First-principles data

* tetragonal SrTiO3 in I4/mcm, Al on Ti's site, net spin 2 μB at charge +1 and 1 μB at charge 0: HISS (remark: one charge is never the lowest (negative U); depends on the cell's size; may include a distortion of the host itself; from an extrapolated curve; such barriers missed their lab check, and real ones can be far lower) classical electron capture barrier at charge +1 from the configuration coordinate diagram 0.74 eV, Eb (Marcus), electron capture, q = +1 0.65 eV, ΔEb for hole capture, q = 0 (classical, from potential energy curves along the configuration coordinate) 0.07 eV, Marcus barrier height for hole trapping at the defect with charge 0 0.07 eV
* borosilicate glass B-O scission by HF (aqueous, cluster model B(OH)2-OSi(OH)3), 6 additional explicit water molecules, 1 M etchant, associative mechanism: ωB97M-V/SMD//B3LYP-D4 (remark: this method missed its lab check; the change with temperature is unreliable) Gibbs free energy of activation ΔG‡ at 80 °C for the greatest climb from the reactants or any previously reached minimum 52.4 kJ mol⁻¹, log10 of the Eyring rate constant per bond (s⁻¹) at 80 °C and 1 M etchant 5.1
* gas-phase ion-pair formation e⁻ + MgCl(OSiMe3) → Mg(OSiMe3)⁺ (rearranged) + Cl⁻ + e⁻: CCSD(T)//ωB97X-D3(BJ) (remark: not checked against measurements) thermochemical onset at 0 K 8.31 eV
* 4H-SiC, Pt-for-Si substitution, 4H polytype, charge +1, spin 1/2, on the hexagonal site of Si, about Cs symmetry, nucleus: Si with 4 C at 1.87 to 1.88 Å, 3.14 Å from the atom with the most spin, mean of 2 alike: HSE06 (remark: the isotropic part lacks core polarization) isotropic HFCC of ²⁹Si -14.7 MHz, anisotropic ²⁹Si hyperfine constant b (A∥ = a + 2b) -1.56 MHz